Computed values

(010)-oriented monoclinic intermetallic PbBi surface (P2₁/m, #11), thickness t = 9.0 Å; DFT-PBEsol; work function 4.00 eV
(101̄0)-oriented hexagonal zirconium nitride surface (P6₃/mmc, #194), thickness t = 11.1 Å; DFT-PBE; work function 3.96 eV [observed: ZrN (Fm-3m): work function = 3.9 eV]
orthorhombic PdNiGe₂ (palladium nickel germanide) (Pmc2₁, #26), (010) face, thickness t = 11.9 Å; DFT-PBE; work function 4.26 eV
TiNiGe2 (Pmn21), (100) surface, 7.7 Å film; DFT-r2SCAN; work function 4.42 eV
(001)-oriented tetragonal intermetallic Ti₂Ag surface (I4/mmm, #139), thickness t = 17.8 Å; DFT-PBE; work function 3.27 eV
tetragonal InLiO (indium lithium oxide) (P4/mmm, #123), (110) face, thickness t = 8.3 Å; DFT (LDA); work function 4.19 eV
NbSnS4 (P2/m), sheet, 3 layers; RPBE; work function 5.63 eV
(010)-oriented orthorhombic titanium monosilicide surface (Cmmm, #65), thickness t = 4.2 Å; DFT-PBE; work function 3.66 eV